First-principles data

compound	symmetry	system	functional	atomic volume [Å3/atom]
rhombohedral Ag3TaSSe3	R3m	+1% biaxial strain parallel to (11-20)	r²SCAN	29.9
hexagonal ScCuPb	P6_3mc	-	PBEsol	19.5